Simulation summary

| crystal | space group | case | theory | remark | result |
|---|---|---|---|---|---|
| Sr2ScO3F | P4/nmm | - | SevenNet-0 (machine-learned potential) | - | volume per atom 15.5 Å3/atom |
| La2Pt4AlGe3 | P-4m2 | neutral Pt vacancy defect (Vac_Pt) (site 2 of 3), 30-atom cell, chemical potentials of the pure elements | r²SCAN+SOC | doubtful: it includes the strain energy of another functional's geometry | formation enthalpy 1.31 eV |
| InAlBi2 | I-42d | Ge at the In position (Ge_In), 1 out of 8 | vdW-DF3-opt2 | doubtful: it includes the strain energy of another functional's geometry | ΔE_sub 0.65 eV |
| Nb6FeAs2 | P-62m | (10-10) surface plane, 18.3 Å thick | PBEsol | - | DOS within ~0.2 eV of EF 0.796 states/eV per atom |
| Ag6Al | C2/m | (001) surface plane, 18.8 Å thick | mBEEF | doubtful: it includes the strain energy of another functional's geometry | surface formation energy 0.84 J/m2 |
| RaMn2O3 | C2/m | - | r²SCAN+rVV10 | - | maximum site-projected spin moment 4.112 μB |
| In3GaAl4As8 | Cm | neutral In vacancy defect (Vac_In) (site 3 of 3), simulation box of 32 atoms | EV93 | - | total spin magnetic moment of the cell 1.094 μB; maximum site-projected spin moment 0.310 μB |
| Re3SnS4Te4 | R3m | neutral antisite Sn on the Te sublattice (Sn_Te) (next to 2 Re and 1 Sn), simulation box of 24 atoms | r²SCAN+SOC | - | DOS within ~0.4 eV of EF 0.399 states/eV per atom |